Computed values

a collision-limit estimate on ωB97M(2)//PBE0-D3(BJ) with Lindemann falloff run on gas-phase reaction BH2N(C(CH3)(NCH3))(CH3) → BHN(C(CH3)(NCH3))(CH3) + H (remark: not checked against measurements) finished: lg(k_upper / s⁻¹) at 300 °C, 100 Pa of N₂ = -15.6
r²SCAN run on amorphous InGaO_x (In/Ga = 1/1), Ga atom (with a share of the trapped electrons; neighbours O at 1.89, 1.89 and 1.96 Å; nearest metal Ga at 2.66 Å; 1.53 Å from the defect) at an O vacancy (charge 0; the missing O was bonded to 3 Ga; nearest metals Ga at 1.5 Å, Ga at 1.6 Å, Ga at 2.4 Å, In at 3.4 Å and Ga at 3.4 Å) (remark: not checked against measurements; a learned potential made the glass; with the core hole its sign may differ) finished: initial-state Ga 1s core-level shift (CLS) from the mean Ga binding energy in the defect-free film = 0.06 eV, ΔE_B(Ga 1s, initial state) with respect to the same site in the defect-free cell = 0.15 eV
r²SCAN run on a-In–Ga–Zn–O with cation ratio In:Ga:Zn = 3:2:1, O atom (bonded to 2 In and 1 Ga; 2.94 Å from the defect) at an O vacancy with one H 3.5 Å away (charge -1; as H on metal; the missing O was bonded to 1 Ga and 3 Zn; the metals nearest to the vacant site are Zn at 1.5 Å, Ga at 1.7 Å, Zn at 2.0 Å, In at 3.3 Å and Ga at 3.5 Å) (remark: such values missed their lab check; a learned potential made the glass; metals trap two of the electrons, and in HSE06 such forms are almost never as stable as charge +1) finished: NQCC C_Q for ¹⁷O = 5.54 MHz, electric field gradient asymmetry parameter = 0.44
HSE run on alpha-quartz SiO2 (P3221), Zr on Si's site next to Zr on Si's site, net spin 1 μB at charge +1 and 0 μB at charge 0 (remark: it has rearranged away from the named sites; the pair isn't bound at some charges; one vibration describes it poorly; from an extrapolated curve; such values missed their lab check) finished: HR factor, q = +1, starting at the q = 0 geometry = 71
r²SCAN ΔSCF on r²SCAN+rVV10 geometries run on adsorbate-free Pd(111), Cl atom (bonded to 3 Pd of the surface; one of 2 alike) of reacted Si2Cl6 (split into Cl3Si (on Pd), 2 × Cl (on Pd) and ClSi (on Pd)), coverage 0.95 per nm² (remark: not checked against measurements; other products may be lower) finished: BE(Cl 2p3/2) + Φ(adsorbate-free surface) − BE(Cl 2p3/2, Cl bonded to Si in Si₂Cl₆ gas) = -3.31 eV, Cl 2p3/2 BE shift, initial-state part (adsorbate-free surface WF added, reference: Cl bonded to Si in gas-phase Si₂Cl₆) = 0.08 eV, Cl 2p3/2 BE shift due to final-state effects, referenced to Cl bound to Si in Si₂Cl₆ vapor (WF of the adsorbate-free surface added to the BE) = -3.39 eV
r²SCAN run on HfO2 (P42/nmc), Ni on Hf's site finished: unpaired electron count at charge +6 = 2, unpaired electron count at charge +5 = 1, unpaired electron count at charge +4 = 0.0, unpaired electron count at charge -1 = 3, unpaired electron count at charge -2 = 2, unpaired electron count at charge -3 = 1
r²SCAN run on an O vacancy with added 2 H near the interface of Al2O3 on GaN(0001), 0.8 Å into the amorphous Al2O3 from interface 1, the Ga face, (0001), of GaN against Al2O3 (remark: one site in one model; not checked against measurements) finished: energy required to remove 2 H as free atoms, with the charge staying at 0 = 4.83 eV, E_b(2 H), free-atom reference, positive if bound, E_F at E_C(GaN) = 4.83 eV
r²SCAN with HSE06 band edges run on ordered In₀.₂₅Al₀.₇₅P (P4̄3m), Ge substituting for P (Ge_P), an ordered alloy (remark: such peaks were too low in GaN; this method missed its lab check on levels) finished: emission peak energy for radiative electron capture in charge state 0 = 1.28 eV
rev-vdW-DF2 run on overall reaction W(CH₃)₆(g) + NH₃(g) = W(s) + HCN(g) + 5CH₄(g) (remark: this method missed its lab check, putting depositions too far uphill) finished: reaction energy from total electronic energies = -4.03 eV, reaction free energy at 200 °C with each gas at 1 bar = -6.64 eV, reaction free energy at 300 °C with each gas at 1 bar = -7.15 eV, reaction free energy at 400 °C with each gas at 1 bar = -7.65 eV
r²SCAN + defect scattering theory run on HfSi₂ (Cmcm), Cl on Si's site near Si on Hf's site (remark: not checked against measurements) finished: Tr(Δρ_0)/(3c) (c → 0) = 44.9 μΩ cm per at.%, specific residual resistivity along the a axis (dilute limit) = 30.8 μΩ cm per at.%, dilute-limit defect resistivity per at.% for current along b = 77.9 μΩ cm per at.%, dilute-limit defect resistivity per at.% for current along c = 26.0 μΩ cm per at.%
rev-vdW-DF2 on r²SCAN+rVV10 geometries run on a-La₂O₃, reaction La-O + NH3 → La-NH2 + H-O of one molecule with one La-O bond, at one 3.6 Å bond picked for a low transition state and for a low product, with the attacked La bonded to 6 O, and the leaving O to 4 La at angles of 75°, 89°, 133° and 148° to the bond (remark: the same calculation in r2SCAN+rVV10 missed its lab check on reaction energies; a learned potential made the glass; other bonds change too; the search is unsure in glasses with a metal; the molecule falls apart with no barrier; the attacked bond doesn't fully break; counted from a lower form of the glass) finished: energy change on reaction, starting from the free gas and the gas-free glass (negative when favoured) = -0.74 eV
PBEsol on HSE06 geometries run on all-amorphous HfO₂-on-Al₂O₃ stack, O vacancy (charge 0; 0.5 Å into the amorphous HfO2 from the interface; nearest its centre are Hf at 1.8 Å, Al at 1.8 Å and O at 2.2 Å) in a stack (remark: atoms' shifts narrowly missed their lab check; one small model of the interface) finished: defect-induced Hf 4f BE shift in the initial-state approximation (one atom, 3.2 Å from the defect center) = 0.12 eV, defect-induced O 1s XPS binding energy shift in the initial-state approximation for the one atom of the lower-valued of 2 types located 3.5 Å from the center of the defect = -0.06 eV, defect-induced initial-state O 1s binding-energy shift for one atom 3.5 Å from the defect center (higher-valued of 2 site types at that distance) = 0.02 eV, defect-induced O 1s BE shift in the initial-state approximation (one atom, 3.7 Å from the defect center) = 0.00 eV, defect-induced Al 2p BE shift in the initial-state approximation (one atom, 3.9 Å from the defect center) = -0.05 eV
r²SCAN+rVV10//rev-vdW-DF2 run on AlH₂I on Al-terminated Ni₂Al₃(101̄1) (remark: the same calculation in rev-vdW-DF2 missed its lab check on binding energies) finished: harmonic free energy of adsorption at 10 Pa and 200 °C = -1.37 eV, harmonic free energy of adsorption at 10 Pa and 300 °C = -1.11 eV, harmonic free energy of adsorption at 10 Pa and 400 °C = -0.86 eV
r²SCAN with a full core hole run on a-In–Ga–Zn–O with cation ratio In:Ga:Zn = 4:2:3, O atom (neighbours Zn at 1.93 Å (which has 5 O), In at 2.06 Å (6 O), In at 2.07 Å (5 O)), defect-free, quenched sample 5, 1 eV broadening, energy scale calibrated to ZnO's measured peak (remark: such values missed their lab check; a learned potential made the glass) finished: O K-edge absorption onset at a cross section of 0.25 Mb = 531.60 eV, center of gravity of the O K-edge absorption from 528 to 548 eV = 538.48 eV, 1st peak energy in O K-XANES (of 3 peaks) = 533.0 eV, E_peak (O K-edge XAS, 2nd of 3 peaks) = 536.1 eV, energy position of peak 3 of 3 in the O K-edge absorption spectrum = 538.3 eV
r²SCAN run on amorphous InZnO_x (In/Zn = 1/5), O atom (bonded to 3 Zn; 1.62 Å from the defect) at interstitial H (charge -1; as a hydroxyl; nearest metals Zn at 2.5 Å, Zn at 2.5 Å, Zn at 2.5 Å, Zn at 2.6 Å and Zn at 3.1 Å) (remark: not checked against measurements; a learned potential made the glass; it may ionize in a larger cell; metals trap two of the electrons, and in HSE06 such forms are almost never as stable as charge +1; without the cell's charged background, about 0.2 eV higher per unit of positive charge; with the core hole its sign may differ) finished: initial-state O 1s core-level shift (CLS) from the mean O binding energy in the defect-free film = -0.56 eV, ΔE_B(O 1s, initial state) with respect to the same site in the defect-free cell = 0.12 eV
r²SCAN run on diffusive transport of tin along the Rh(111)/TiN(111) coincidence interface (TiN terminated by Ti), matched at 16:13 surface cells, rotated by 13.9°, TiN strained by -0.4% and -0.4% (remark: this method missed its lab check; an idealized interface; metastable, as the host can rebuild around the defect) finished: relative energy of the substitutional Sn–vacancy pair on Rh sites, referenced to the most stable Sn state there = 1.20 eV
DD-r²SCAN run on monoclinic Ga₂O₃, Se substituting for O (Se_O), on the O site with 4 Ga neighbours at a mean 2.01 Å, net spin 0 μB at charge +4 and 1 μB at charge +3, in a metastable form at charge +3 (remark: it has rearranged away from the named sites; one charge is never the lowest (negative U); an unsure charge correction) finished: (4+/3+) defect level above the top of the valence band = 2.93 eV, (4+/3+) defect level below the bottom of the conduction band = 2.61 eV
r²SCAN-D4//ωB97X-D3(BJ) run on reactant complex of the gas-phase ligand exchange Hf(N(CH3)2)4 + AlH(CH3)2 → HfH(N(CH3)2)3 + Al(N(CH3)2)(CH3)2, singlet (remark: not checked against measurements) finished: ΔH(298 K) relative to separated reactants = -119.7 kJ/mol
r²SCAN+rVV10 run on wurtzite-phase Al₀.₆₇Sc₀.₃₃N(0001) layer between two molybdenum (110) contacts held at the same potential, 8 cation planes thick, ordered alloy with zigzag chains of the rarer cation, bcc Mo strained to fit the film, abrupt single-domain model, with Sc in place of all the outermost cations at its top interface, polarized away from the top interface (remark: not checked against measurements; carriers spilled into the film in r2SCAN+rVV10, so barriers and fields reflect a pinned band edge, not the interface) finished: out-of-plane zero-field polarization of the structure at the film center, relative to the layered hexagonal phase = 116.4 μC/cm², electric displacement field (D) at the film midplane = 122.4 μC/cm²
transition-state theory with Eckart tunneling on r²SCAN-D4//ωB97X-D3(BJ) run on gas-phase reaction of CoCl₂ with CH₃CH₂I giving the oxidative-addition product Co(C₂H₅)Cl₂I (remark: the same calculation in ωB97M-V missed its lab check on rates; needs a change of spin, so may be far slower; may be far slower at low pressure; backside and radical paths weren't searched) finished: log10 of the second-order rate constant (cm^3 molecule^-1 s^-1) for the S = 3/2 pathway at 100 °C in the infinite-pressure limit = -16.4, log10 of the second-order rate constant (cm^3 molecule^-1 s^-1) for the S = 3/2 pathway at 200 °C in the infinite-pressure limit = -15.6, log10 of the second-order rate constant (cm^3 molecule^-1 s^-1) for the S = 3/2 pathway at 300 °C in the infinite-pressure limit = -15.1, log10 of the second-order rate constant (cm^3 molecule^-1 s^-1) for the S = 3/2 pathway at 400 °C in the infinite-pressure limit = -14.6
HSE06+D3(BJ) run on interstitial H defect in the near-interface region of an amorphous SiO₂/monolayer MoS₂ stack, 0.4 Å into the monolayer MoS2 from interface 2, bonded to 1 O at charge +1, bonded to 1 S at charge -1 (remark: one site in one model) finished: spin-only total magnetic moment of the supercell, charge state -1 = 0.00 Bohr magnetons, shortest bond length of the H atom, to S, charge state -1 = 1.393 angstrom, q_IAO(H), charge state -1 = 0.03 e
BEEF-vdW on rev-vdW-DF2 geometries run on pristine RuAl(110), ordered monolayer of the thiol C11H24S (R-SH → RS* + ½ H2, R = undecyl), 5.32 molecules per nm², 2 per cell (remark: not checked against measurements; r2SCAN+rVV10's magnetism here may be an artefact) finished: energy change per molecule on reaction of the gas with the uncoated surface (negative if energy is released) = -2.20 eV, work function of the surface without the monolayer = 4.91 eV
HSE run on Si₂CN₄ (Aea2), Pb substituting for C (Pb_C) (remark: a charge may not be stable; the carriers may be the host's own; a further charge may be stable) finished: lowest stable defect charge state = -3 e
RPBE run on Si migration along the fcc Al Σ11 (332)[11̄0] symmetric tilt GB (remark: the same calculation in r2SCAN missed its lab check) finished: Q ∥ [11̄0] (incl. any defect formation) = 0.54 eV, Q ∥ [113̄] (incl. any defect formation) = 1.05 eV, activation energy in the easiest direction minus the bulk value = -0.57 eV, minimum Q_gb plus segregation energy, relative to lattice diffusion = -0.81 eV
r²SCAN with a full core hole run on amorphous GaZnO_x (Ga/Zn = 1/1), O atom (neighbours Ga at 1.85 Å (which has 4 O), Ga at 1.87 Å (4 O), Zn at 2.00 Å (3 O), Zn at 2.43 Å (4 O); 3.48 Å from the defect) at an O vacancy (charge 0; the missing O was bonded to 2 Ga and 1 Zn; nearest metals Ga at 1.4 Å, Zn at 1.8 Å, Ga at 2.1 Å, Ga at 3.3 Å and Zn at 3.3 Å), 1 eV broadening, energy scale calibrated to ZnO's measured peak (remark: such values missed their lab check; a learned potential made the glass) finished: O K-edge absorption onset at a cross section of 0.25 Mb = 532.66 eV, center of gravity of the O K-edge absorption from 528 to 548 eV = 538.79 eV, O K-edge absorption peak energy (single peak) = 536.1 eV
r²SCAN with HSE06 band edges run on LiNbO3-type TaLiO₃, Er substituting for Li (Er_Li) (remark: a further charge may be stable) finished: most positive stable charge state = 2 e, lowest stable defect charge state = 1 e
HSE06 band edges on the r²SCAN+rVV10 line-up run on a shorted capacitor of polar (Pca21) HfO2 (001) between Mo(110) electrodes, 8 cation planes thick, bcc Mo strained to fit the film, abrupt single-domain model, polarization counted from cubic fluorite, with 1/2 H added for each outermost cation at its top interface, polarized away from the top interface (remark: this method missed its lab check) finished: n-type Schottky barrier with polarisation pointing away from the interface = 2.24 eV, electron SBH at the interface on the head side of the polarization vector = 2.80 eV, Φ_p (P pointing away from the interface) = 3.92 eV, hole SBH at the interface on the head side of the polarization vector = 3.36 eV
LC-ωPBE-D3(BJ)/SMD//B3LYP-D4 with no outer waters run on the aqueous equilibrium [WO2(C2HO4)(C2H2O4)(OH)(H2O)] + C2H2O4 ⇌ [WO2(C2HO4)2(C2H2O4)(H2O)] + H2O, ligand, in any protonation state: oxalate (remark: not checked against measurements, and ωB97M-V/SMD's mean absolute error on binding constants is 9.3 log units) finished: base-10 logarithm of the equilibrium constant at 25 °C = -3.6
binary-encounter-Bethe (BEB) theory on G0W0 levels//ωB97X-D3(BJ) run on gaseous Et2O, name: diethyl ether (remark: not checked against measurements) finished: 12 eV total electron ionisation (EI) cross-section = 0.199 Å², 15 eV total electron ionisation (EI) cross-section = 1.26 Å², 20 eV total electron ionisation (EI) cross-section = 4.15 Å², 30 eV total electron ionisation (EI) cross-section = 8.70 Å², 50 eV total electron ionisation (EI) cross-section = 12.6 Å², 70 eV total electron ionisation (EI) cross-section = 13.5 Å²
harmonic transition-state theory on r²SCAN+rVV10//rev-vdW-DF2 run on Mo(CO)₆* → Mo(CO)₅* + CO* on Si-terminated Mo₅Si₃(110) (remark: the same calculation in rev-vdW-DF2 missed its lab check on barriers; a ligand is bound by another atom than usual) finished: log10 of the reverse reaction rate per site in s⁻¹ at unit coverages and 300 °C = -13.8
HISS run on N on O's site near the interface of Al2O3 on Al0.25Ga0.75N(0001), 2.9 Å into the amorphous Al2O3 from interface 2, the N face, (000-1), of Al0.25Ga0.75N against Al2O3, at a site bonded to 3 Al (remark: one site in one model; includes a wider rearrangement of the stack; not converged with the cell's size; its depth differs with its charge; the same calculation in HSE06 missed its lab check) finished: defect transition level (+3/+2) above E_V of Al₀.₂₅Ga₀.₇₅N = 0.90 eV
r²SCAN run on InSb (F-43m) with Te replacing 3.12% of the Sb atoms (4.5×10²⁰ cm⁻³), periodic array of neutral dopants, at the undoped r2SCAN+rVV10 lattice (remark: not checked against measurements) finished: shift of the Fermi level relative to the conduction band edge due to spin-orbit coupling (rigid-band undoped host, same electron count) = -0.122 eV